Simulation summary

Q: What does HSE06 on r²SCAN geometries give for an In atom (bonded to 5 O; 2.64 Å from the defect) at interstitial H (charge +1; as a hydroxyl; nearest metals Zn at 2.6 Å, In at 2.6 Å, In at 2.7 Å, Zn at 2.9 Å and Zn at 3.1 Å) in InGaZnO<sub>4</sub> (amorphous, low density, 5.24 g/cm³) (remark: such values missed their lab check, which had only other elements; a learned potential made the glass)?
A: The quadrupole coupling C_Q of ¹¹⁵In is -151 MHz.